{"formula": "BiTeF", "sg": "P63mc", "xc": "LDA", "formation energy from the elements [eV/atom]": -1.17}
{"formula": "Ru6TaHf2Sc3", "sg": "#65", "xc": "HSE06", "formation energy from the elements [eV/atom]": -0.91}
{"formula": "PdCo3Te8", "sg": "#12", "xc": "OFR2", "remark": "doubtful: it includes the strain energy of another functional's geometry", "formation energy from the elements [eV/atom]": -0.27}
{"formula": "BaAg2Ga", "sg": "R-3m", "xc": "r²SCAN", "formation energy from the elements [eV/atom]": -0.27}
{"formula": "Zn3SiO", "sg": "Imma", "xc": "HSE06", "remark": "doubtful: it includes the strain energy of another functional's geometry", "formation energy from the elements [eV/atom]": -0.21}
{"formula": "PdAsSe", "sg": "#198", "xc": "PBEsol", "formation energy from the elements [eV/atom]": -0.39}
{"formula": "Cd15Pt", "sg": "#187", "xc": "HSE06", "formation energy from the elements [eV/atom]": -0.07}
{"formula": "YMg4Sr3", "sg": "#123", "xc": "WC", "formation energy from the elements [eV/atom]": -0.09}
{"formula": "NbTiSb", "sg": "#107", "xc": "vdW-DF3-opt1", "remark": "doubtful: it includes the strain energy of another functional's geometry", "formation energy from the elements [eV/atom]": -0.33}
{"formula": "CuAgBaAs2", "sg": "#129", "xc": "PET-MAD-S 1.6 (machine-learned potential)", "formation energy from the elements [eV/atom]": -0.61}
{"formula": "BaAl2HfO6", "sg": "R-3", "xc": "mBEEF", "formation energy from the elements [eV/atom]": -3.40}
{"formula": "Ti2CuTe4", "sg": "#12", "xc": "PET-OMat-S (machine-learned potential)", "formation energy from the elements [eV/atom]": -0.55}
{"formula": "AlZn4Rh5", "sg": "#123", "xc": "r²SCAN+SOC", "formation energy from the elements [eV/atom]": -0.60}
{"formula": "AuInO2", "sg": "P63/mmc", "xc": "LAK", "remark": "doubtful: it includes the strain energy of another functional's geometry", "formation energy from the elements [eV/atom]": -1.36}
{"formula": "Ag3ZrS4", "sg": "#215", "xc": "PBEsol", "formation energy from the elements [eV/atom]": -0.50}
{"formula": "HfTi3C3", "sg": "#63", "xc": "revTPSS", "remark": "doubtful: it includes the strain energy of another functional's geometry", "formation energy from the elements [eV/atom]": -0.89}
{"formula": "rock-salt strontia", "sg": "#225", "xc": "r²SCAN", "formation energy from the elements [eV/atom]": -3.01, "expt.": "formation enthalpy -592 kJ/mol (NaCl type, 298 K)"}
{"formula": "Ga4Ag2YCa", "sg": "#38", "xc": "MS0", "remark": "doubtful: it includes the strain energy of another functional's geometry", "formation energy from the elements [eV/atom]": -0.53}
{"formula": "CaMg2Hf9P3", "sg": "P-3m1", "xc": "SCAN", "remark": "doubtful: it includes the strain energy of another functional's geometry", "formation energy from the elements [eV/atom]": -0.19}
{"formula": "Al3InAsSb3", "sg": "#25", "xc": "PET-MAD-S 1.6 (machine-learned potential)", "formation energy from the elements [eV/atom]": -0.30}
{"formula": "ordered Sn0.5Ge1.5C3", "sg": "#160", "xc": "rSCAN", "remark": "doubtful: it includes the strain energy of another functional's geometry", "formation energy from the elements [eV/atom]": 1.07}
{"formula": "V5Zr4", "sg": "#139", "xc": "PET-OMat-S (machine-learned potential)", "formation energy from the elements [eV/atom]": 0.15}
{"formula": "GeTeF6", "sg": "#148", "xc": "PBEsol", "remark": "doubtful", "formation energy from the elements [eV/atom]": -2.02}
{"formula": "Ag2LiPt5", "sg": "#139", "xc": "PBEsol", "formation energy from the elements [eV/atom]": -0.16}
{"formula": "CuBa2LiAs2", "sg": "#187", "xc": "HSE06", "remark": "doubtful: it includes the strain energy of another functional's geometry", "formation energy from the elements [eV/atom]": -1.02}
{"formula": "TiMoPd4", "sg": "C2/m", "xc": "r²SCAN", "formation energy from the elements [eV/atom]": -0.37}
{"formula": "Pt2La2O7", "sg": "#227", "xc": "HSE06", "formation energy from the elements [eV/atom]": -1.98}
{"formula": "Rb3SF", "sg": "Pm-3m", "xc": "RPA@r²SCAN", "formation energy from the elements [eV/atom]": -1.85}
{"formula": "Ga2AsSb", "sg": "Aem2", "xc": "PBEsol", "formation energy from the elements [eV/atom]": -0.20}
{"formula": "SrP", "sg": "#12", "xc": "HSE06", "remark": "doubtful: it includes the strain energy of another functional's geometry", "formation energy from the elements [eV/atom]": -0.91}
{"formula": "Al3AsS3", "sg": "#8", "xc": "PBEsol", "formation energy from the elements [eV/atom]": -0.85}
{"formula": "In6BAs7", "sg": "R3m", "xc": "MS1", "remark": "doubtful: it includes the strain energy of another functional's geometry", "formation energy from the elements [eV/atom]": -0.07}